According to DFT (r2SCAN), BaPd5(20-21) (P6/mmm) has an E_surf of 1.25 J m⁻². At the r2SCAN+rVV10 level, the (20-1) surface of Li4In6Se11 (C2) shows an E_surf of 0.48 J m⁻². According to DFT-PBEsol, the (10-11) surface of Sc15VReRu8Pt7 (R3m) has an E_surf of 2.04 J m⁻². At the DFT-PBEsol level, a (10-11) slab of Sr3Ga2Ge4O14 (strontium gallium germanate) (P321) shows an E_surf of 1.04 J m⁻². At the DFT-PBEsol level, TlVMoO6(10-1) (P-1) shows an E_surf of 0.26 J m⁻². At the DFT (LDA) level, the (041) surface of La2NiC (Cmcm) (no spin) shows an E_surf of 1.09 J m⁻². According to DFT (r2SCAN), Pb8RhTi15O39F(100) (Cm) (remark: may be polar) has an E_surf of 0.73 J m⁻². At the DFT (r2SCAN) level, CaIrIn4(211) (Pmma) shows an E_surf of 0.88 J m⁻². According to DFT (r2SCAN), Sr3Ge2(001) (P4/mbm) has an E_surf of 0.60 J m⁻². At the r2SCAN+U level, double perovskite La2MgMnO6(11-2) shows an E_surf of 1.37 J m⁻². At the r2SCAN+U+rVV10 level, a (10-11) slab of Ni(NO3)2 (nickel nitrate) (R-3) shows an E_surf of 0.12 J m⁻². According to DFT (r2SCAN), CsRu2Si2(001) (I4/mmm) has an E_surf of 0.31 J m⁻². At the DFT (r2SCAN) level, Co3BeAl2(203) (P4/mmm) (spin polarization neglected) shows an E_surf of 2.91 J m⁻². According to DFT (r2SCAN), Sr2NiO3(001) (P42/mmc) (spin polarization neglected) has an E_surf of 0.69 J m⁻². At the DFT (r2SCAN) level, perovskite SrIrO3(101) (Pnma) shows an E_surf of 1.30 J m⁻². At the DFT (r2SCAN) level, FePd12Pt3(110) (Im-3m) shows an E_surf of 1.85 J m⁻². At the DFT (r2SCAN) level, Bi12PdTa2WO28(121) (P1) (remark: perhaps lowered by a distortion) shows an E_surf of 0.67 J m⁻². At the DFT (r2SCAN) level, the (001) surface of Sc2Fe2RuAl (Cmcm) shows an E_surf of 2.02 J m⁻². According to DFT (LDA), the (010) surface of La2NiP (Cmcm) (no spin) has an E_surf of 0.74 J m⁻². According to DFT (r2SCAN), the (20-1) surface of Sc7ZrV7O29(CO3) (Cm) has an E_surf of 0.60 J m⁻². At the DFT (r2SCAN) level, Li2Pb3Cl8(100) (C2/m) shows an E_surf of 0.07 J m⁻². According to DFT (r2SCAN), Pb2La15Ga2Al13O48(10-14) (R3) (remark: may be polar) has an E_surf of 1.42 J m⁻². According to r2SCAN+rVV10, SrCaI4(110) (P212121) has an E_surf of 0.30 J m⁻². At the DFT (r2SCAN) level, γ-calcium metaphosphate(001) shows an E_surf of 0.53 J m⁻².